When gaseous HBr is calculated with ωB97X-D3(BJ), the dipole moment is 0.95 D.
When a Si atom (bonded to 4 O at 1.60 to 1.62 Å; 5.4 Å into the amorphous SiO2 from the interface) in a stack of SiO<sub>2</sub>/4H-SiC(11-20) interface is calculated with PBEsol ΔSCF on HSE06 geometries (remark: atoms' shifts narrowly missed their lab check; one small model of the interface; the frozen core made Si's shifts 12% too large in test molecules; includes this model's interface dipole), the core-level Si 2p binding-energy shift (relative to the mean line inside the 4H-SiC) is 2.19 eV, the initial-state part of the Si 2p shift (relative to the mean line inside the 4H-SiC) is 0.56 eV and the final-state (screening) part of the Si 2p shift (relative to the mean line inside the 4H-SiC) is 1.63 eV.
When the gas-phase dissociation HfCl3(NHMe) → HfCl2(NHMe) + Cl is calculated with r2SCAN-D4//ωB97X-D3(BJ) (remark: not checked against measurements), the bond dissociation energy at 0 K is 5.29 eV.
When interstitial Pb in amorphous Al<sub>2</sub>O<sub>3</sub> (E<sub>F</sub> = E<sub>g</sub>/2 above the VBM) is calculated with r2SCAN+rVV10 on r2SCAN geometries (remark: not checked against measurements; a learned potential made the glass), the most stable charge state is 2 e.
We ran one-shot HSE06 on r2SCAN+rVV10 orbitals and geometries on an unsupported (011) nanosheet comprising 8 cationic layers of orthorhombic Pca21-Hf<sub>0.5</sub>Zr<sub>0.5</sub>O<sub>2</sub> (polar axis: c, ordering: alternate Hf and Zr planes, adsorbate loading per face: 3 HCl per 37 Å²) (remark: not checked against measurements; it may have no barrier to the lower form; some molecules are loosely bound and turn easily; sensitive to the arrangement of H; only metastable; the k-mesh can miss a band edge) and found that its ionisation energy (polarization's positive face) is 6.02 eV, its ionisation energy (polarization's negative face) is 8.22 eV, its electron affinity (polarization's positive face) is 3.42 eV, its electron affinity (polarization's negative face) is 5.62 eV and its calculated band gap (counting any surface states) is 2.60 eV.
When the reaction Hf(OtBu)4 → Hf(OtBu)3* + OtBu* (Hf(OtBu)4 = tetrakis(tert-butoxo)hafnium) on bare W(110) (1.48 nm² cell, gas at 10 Pa) is calculated with transition-state theory on rev-vdW-DF2//r2SCAN+rVV10 (remark: this method missed its lab check on sticking probabilities; crowded by its periodic images; the product can fall back, so it assumes a further step that takes 1 s; with estimated vibrations), the log10 of the net rate per site in s⁻¹, ignoring competing reactions (150 °C) is 3.5, the log10 of the net rate per site in s⁻¹, ignoring competing reactions (250 °C) is 2.7, the log10 of the net rate per site in s⁻¹, ignoring competing reactions (350 °C) is 2.1 and the log10 of the net rate per site in s⁻¹, ignoring competing reactions (450 °C) is 0.5.
When the gas-phase SiF<sub>4</sub> + Al(C<sub>2</sub>H<sub>5</sub>)<sub>3</sub> ligand-exchange product complex before dissociation into SiF<sub>3</sub>CH<sub>2</sub>CH<sub>3</sub> and Al(C<sub>2</sub>H<sub>5</sub>)<sub>2</sub>F (multiplicity = 1) is calculated with ωB97X-D3(BJ), the Si-F distance (bond that the reaction breaks) is 2.93 Å, the Si-F Mayer bond order (bond that the reaction breaks) is 0.05, the Al-C distance (bond that the reaction breaks) is 3.92 Å, the Al-C Mayer bond order (bond that the reaction breaks) is 0.00, the Si-C distance (bond that the reaction forms) is 1.83 Å and the Si-C Mayer bond order (bond that the reaction forms) is 1.16.
When the gas-phase reaction Fe(C6H6)(dmbd) → Fe(dmbd) + C6H6 (dmbd: 2,3-dimethylbutadiene) is calculated with a collision-limit estimate on ωB97M(2)//PBE0-D3(BJ) (remark: not checked against measurements; far from the other functionals), the log10 of an upper bound on the high-pressure rate constant in s⁻¹ (200 °C) is -32.1, the log10 of an upper bound on the high-pressure rate constant in s⁻¹ (300 °C) is -22.9 and the log10 of an upper bound on the high-pressure rate constant in s⁻¹ (400 °C) is -16.5.
We ran unimolecular rate theory on CCSD(T)//PBE0-D3(BJ) on gaseous Al(N(CH3)2)2Br (10 Pa in 100 Pa of N2) (remark: the same calculation in ωB97M-V missed its lab check on main-group rates) and found that its log10 of the total one-step unimolecular decomposition rate in s⁻¹ (100 °C) is -11.7, its log10 of the total one-step unimolecular decomposition rate in s⁻¹ (200 °C) is -6.3, its log10 of the total one-step unimolecular decomposition rate in s⁻¹ (300 °C) is -2.8, its log10 of the total one-step unimolecular decomposition rate in s⁻¹ (400 °C) is -0.4 and its temperature at which the total one-step unimolecular decomposition rate reaches 0.01 s⁻¹ is 330 °C.
We ran PBE0-D3(BJ) on the gas-phase reaction Ni(tmeda)Cl2 → NiCl2 + tmeda (tmeda: tetramethylethylenediamine) (remark: not checked against measurements) and found that its reaction enthalpy at 298 K is 224.5 kJ/mol and its reaction entropy at 298 K and 1 bar is 181 J/(mol K).
When the gas-phase ligand exchange Mo(CH2CHCH2)Cp(CO)2 + Si2H6 → MoHCp(CO)2 + CH2CHCH2SiH2SiH3 is calculated with PW6B95-D3(BJ)//ωB97X-D3(BJ) (remark: not checked against measurements), the activation enthalpy at 298 K (from separated reactants, singlet path) is 152.3 kJ/mol.
We ran r2SCAN with semicore states on an O atom (bonded to 3 Ga at 1.83 to 2.07 Å) in a-In–Ga–Zn–O with cation ratio In:Ga:Zn = 1:3:2 (sample 1, generated by quenching, no defect introduced) (remark: such values missed their lab check; a learned potential made the glass) and found that its quadrupole coupling C_Q of ¹⁷O is 5.40 MHz.